Calculated properties

DFT-r2SCAN run on tetragonal Pd2PtCu9 [P4/mmm] (remark: metallic, and in good metals electrons carry most of the heat) finished: B/G ratio = 3.17, v_l = 4.78 km/s, sound velocity v_T (shear mode) = 2.25 km/s, mean sound velocity v_m = 2.54 km/s, Debye temperature = 326 K, theoretical minimum κ_L = 0.96 W m⁻¹ K⁻¹
r2SCAN+rVV10 run on monoclinic TaNi2TeSe2 [P21/m] (remark: metallic, and in good metals electrons carry most of the heat) finished: B/G ratio = 1.88, v_l = 2.85 km/s, sound velocity v_T (shear mode) = 1.59 km/s, mean sound velocity v_m = 1.77 km/s, Debye temperature = 191 K, theoretical minimum κ_L = 0.44 W m⁻¹ K⁻¹
DFT-r2SCAN run on tetragonal V5FeRu2 [I4/mmm] (remark: metallic, and in good metals electrons carry most of the heat) finished: B/G ratio = 2.04, v_l = 6.24 km/s, sound velocity v_T (shear mode) = 3.40 km/s, mean sound velocity v_m = 3.79 km/s, Debye temperature = 480 K, theoretical minimum κ_L = 1.3 W m⁻¹ K⁻¹
r2SCAN+U run on cubic YCrF6 [Fm-3m] finished: B/G ratio = 2.37, v_l = 6.93 km/s, sound velocity v_T (shear mode) = 3.60 km/s, mean sound velocity v_m = 4.03 km/s, Debye temperature = 467 K, theoretical minimum κ_L = 1.2 W m⁻¹ K⁻¹
DFT-r2SCAN run on cubic Ca3AuO [Pm-3m] (remark: metallic, and in good metals electrons carry most of the heat) finished: B/G ratio = 1.87, v_l = 4.52 km/s, sound velocity v_T (shear mode) = 2.52 km/s, mean sound velocity v_m = 2.81 km/s, Debye temperature = 302 K, theoretical minimum κ_L = 0.69 W m⁻¹ K⁻¹
DFT-r2SCAN run on rhombohedral YMgZn17 [R3m] (remark: metallic, and in good metals electrons carry most of the heat) finished: B/G ratio = 1.87, v_l = 4.61 km/s, sound velocity v_T (shear mode) = 2.57 km/s, mean sound velocity v_m = 2.87 km/s, Debye temperature = 343 K, theoretical minimum κ_L = 0.88 W m⁻¹ K⁻¹
DFT-r2SCAN run on monoclinic Ca3Au2Si4 [C2/m] (remark: metallic, and in good metals electrons carry most of the heat) finished: B/G ratio = 1.83, v_l = 4.88 km/s, sound velocity v_T (shear mode) = 2.74 km/s, mean sound velocity v_m = 3.05 km/s, Debye temperature = 326 K, theoretical minimum κ_L = 0.74 W m⁻¹ K⁻¹
DFT-r2SCAN run on orthorhombic Ti6VRh5 [Cmmm] (remark: metallic, and in good metals electrons carry most of the heat) finished: B/G ratio = 3.34, v_l = 5.86 km/s, sound velocity v_T (shear mode) = 2.71 km/s, mean sound velocity v_m = 3.05 km/s, Debye temperature = 372 K, theoretical minimum κ_L = 1.0 W m⁻¹ K⁻¹
DFT-r2SCAN run on tetragonal YScMg6 [P4/mmm] (remark: metallic, and in good metals electrons carry most of the heat) finished: B/G ratio = 2.38, v_l = 5.30 km/s, sound velocity v_T (shear mode) = 2.75 km/s, mean sound velocity v_m = 3.08 km/s, Debye temperature = 317 K, theoretical minimum κ_L = 0.72 W m⁻¹ K⁻¹
DFT-r2SCAN run on monoclinic Hf2NiSb [P21/m] (remark: metallic, and in good metals electrons carry most of the heat) finished: B/G ratio = 2.03, v_l = 4.39 km/s, sound velocity v_T (shear mode) = 2.40 km/s, mean sound velocity v_m = 2.67 km/s, Debye temperature = 297 K, theoretical minimum κ_L = 0.71 W m⁻¹ K⁻¹
r2SCAN+rVV10 run on rhombohedral LaY2ScS6 [R3] finished: B/G ratio = 2.86, v_l = 5.37 km/s, sound velocity v_T (shear mode) = 2.62 km/s, mean sound velocity v_m = 2.95 km/s, Debye temperature = 300 K, theoretical minimum κ_L = 0.69 W m⁻¹ K⁻¹
DFT-r2SCAN run on orthorhombic Hf3Ga2Sb [Pbcm] (remark: metallic, and in good metals electrons carry most of the heat) finished: B/G ratio = 1.78, v_l = 4.41 km/s, sound velocity v_T (shear mode) = 2.50 km/s, mean sound velocity v_m = 2.78 km/s, Debye temperature = 310 K, theoretical minimum κ_L = 0.73 W m⁻¹ K⁻¹
DFT-r2SCAN run on monoclinic ZnMoO4 (zinc molybdate) [P2/c] finished: B/G ratio = 3.94, v_l = 5.89 km/s, sound velocity v_T (shear mode) = 2.56 km/s, mean sound velocity v_m = 2.90 km/s, Debye temperature = 389 K, theoretical minimum κ_L = 1.2 W m⁻¹ K⁻¹
r2SCAN+rVV10 run on Ta2Mo2O11 [R-3m] finished: B/G ratio = 1.91, v_l = 4.19 km/s, sound velocity v_T (shear mode) = 2.33 km/s, mean sound velocity v_m = 2.59 km/s, Debye temperature = 311 K, theoretical minimum κ_L = 0.80 W m⁻¹ K⁻¹
DFT-r2SCAN run on tetragonal MgZr6In [P4/mmm] (remark: metallic, and in good metals electrons carry most of the heat) finished: B/G ratio = 1.83, v_l = 4.95 km/s, sound velocity v_T (shear mode) = 2.78 km/s, mean sound velocity v_m = 3.10 km/s, Debye temperature = 327 K, theoretical minimum κ_L = 0.74 W m⁻¹ K⁻¹
DFT-r2SCAN run on monoclinic CaAgBiS3 [P21/m] finished: B/G ratio = 2.27, v_l = 3.77 km/s, sound velocity v_T (shear mode) = 1.99 km/s, mean sound velocity v_m = 2.22 km/s, Debye temperature = 231 K, theoretical minimum κ_L = 0.53 W m⁻¹ K⁻¹
DFT-r2SCAN run on CaZr4(PO4)6 [R-3] finished: B/G ratio = 2.07, v_l = 6.96 km/s, sound velocity v_T (shear mode) = 3.77 km/s, mean sound velocity v_m = 4.20 km/s, Debye temperature = 512 K, theoretical minimum κ_L = 1.3 W m⁻¹ K⁻¹
r2SCAN+U run on monoclinic Mn3SnO6 [Pc] finished: B/G ratio = 2.01, v_l = 6.57 km/s, sound velocity v_T (shear mode) = 3.59 km/s, mean sound velocity v_m = 4.01 km/s, Debye temperature = 538 K, theoretical minimum κ_L = 1.6 W m⁻¹ K⁻¹
r2SCAN+U run on rhombohedral CaCo(SeO4)2 [R-3] finished: B/G ratio = 2.22, v_l = 4.94 km/s, sound velocity v_T (shear mode) = 2.62 km/s, mean sound velocity v_m = 2.93 km/s, Debye temperature = 379 K, theoretical minimum κ_L = 1.1 W m⁻¹ K⁻¹
DFT-r2SCAN run on pyrochlore europium stannate finished: B/G ratio = 1.86, v_l = 6.33 km/s, sound velocity v_T (shear mode) = 3.54 km/s, mean sound velocity v_m = 3.94 km/s, Debye temperature = 497 K, theoretical minimum κ_L = 1.3 W m⁻¹ K⁻¹
DFT-r2SCAN run on rhombohedral Zr4Ru2Rh [R-3m] (remark: metallic, and in good metals electrons carry most of the heat) finished: B/G ratio = 3.00, v_l = 5.19 km/s, sound velocity v_T (shear mode) = 2.49 km/s, mean sound velocity v_m = 2.80 km/s, Debye temperature = 311 K, theoretical minimum κ_L = 0.79 W m⁻¹ K⁻¹
DFT-r2SCAN run on orthorhombic ZnInRhO4 [Imma] finished: B/G ratio = 2.97, v_l = 6.00 km/s, sound velocity v_T (shear mode) = 2.89 km/s, mean sound velocity v_m = 3.25 km/s, Debye temperature = 425 K, theoretical minimum κ_L = 1.3 W m⁻¹ K⁻¹
DFT-r2SCAN run on Tm2Au2In [P4/mbm] (remark: metallic, and in good metals electrons carry most of the heat) finished: B/G ratio = 2.42, v_l = 3.44 km/s, sound velocity v_T (shear mode) = 1.78 km/s, mean sound velocity v_m = 1.99 km/s, Debye temperature = 210 K, theoretical minimum κ_L = 0.49 W m⁻¹ K⁻¹
r2SCAN+rVV10 run on triclinic C12H10ClNO2Ru [P-1] finished: B/G ratio = 2.35, v_l = 3.42 km/s, sound velocity v_T (shear mode) = 1.78 km/s, mean sound velocity v_m = 1.99 km/s, Debye temperature = 276 K, theoretical minimum κ_L = 0.84 W m⁻¹ K⁻¹
DFT-r2SCAN run on YSc2Al9 [P4/mmm] (remark: metallic, and in good metals electrons carry most of the heat) finished: B/G ratio = 1.17, v_l = 7.63 km/s, sound velocity v_T (shear mode) = 4.82 km/s, mean sound velocity v_m = 5.30 km/s, Debye temperature = 605 K, theoretical minimum κ_L = 1.4 W m⁻¹ K⁻¹
DFT-r2SCAN run on tetragonal MoMnIr2 [P4/mmm] (remark: metallic, and in good metals electrons carry most of the heat) finished: B/G ratio = 1.59, v_l = 5.51 km/s, sound velocity v_T (shear mode) = 3.22 km/s, mean sound velocity v_m = 3.57 km/s, Debye temperature = 440 K, theoretical minimum κ_L = 1.1 W m⁻¹ K⁻¹
DFT-r2SCAN run on tetragonal HfNiPd2 [P4/mmm] (remark: metallic, and in good metals electrons carry most of the heat) finished: B/G ratio = 2.15, v_l = 5.01 km/s, sound velocity v_T (shear mode) = 2.68 km/s, mean sound velocity v_m = 3.00 km/s, Debye temperature = 364 K, theoretical minimum κ_L = 0.96 W m⁻¹ K⁻¹
DFT-r2SCAN run on tetragonal SrCaPd2 [P4/mmm] (remark: metallic, and in good metals electrons carry most of the heat) finished: B/G ratio = 2.64, v_l = 3.64 km/s, sound velocity v_T (shear mode) = 1.83 km/s, mean sound velocity v_m = 2.05 km/s, Debye temperature = 213 K, theoretical minimum κ_L = 0.49 W m⁻¹ K⁻¹
DFT-r2SCAN run on orthorhombic Ba2Zn3In5 [Ibam] (remark: metallic, and in good metals electrons carry most of the heat) finished: B/G ratio = 1.65, v_l = 3.54 km/s, sound velocity v_T (shear mode) = 2.05 km/s, mean sound velocity v_m = 2.27 km/s, Debye temperature = 227 K, theoretical minimum κ_L = 0.48 W m⁻¹ K⁻¹
DFT-r2SCAN run on rhombohedral CaZr4S8 [R-3m] (remark: metallic, and in good metals electrons carry most of the heat) finished: B/G ratio = 1.42, v_l = 4.97 km/s, sound velocity v_T (shear mode) = 3.00 km/s, mean sound velocity v_m = 3.32 km/s, Debye temperature = 344 K, theoretical minimum κ_L = 0.74 W m⁻¹ K⁻¹
DFT-r2SCAN run on CaSc2GaO [P4/mmm] (remark: metallic, and in good metals electrons carry most of the heat) finished: B/G ratio = 1.36, v_l = 6.68 km/s, sound velocity v_T (shear mode) = 4.08 km/s, mean sound velocity v_m = 4.50 km/s, Debye temperature = 513 K, theoretical minimum κ_L = 1.2 W m⁻¹ K⁻¹
DFT-r2SCAN run on Ca3SnN [Pm-3m] (remark: metallic, and in good metals electrons carry most of the heat) finished: B/G ratio = 1.49, v_l = 5.52 km/s, sound velocity v_T (shear mode) = 3.29 km/s, mean sound velocity v_m = 3.64 km/s, Debye temperature = 379 K, theoretical minimum κ_L = 0.82 W m⁻¹ K⁻¹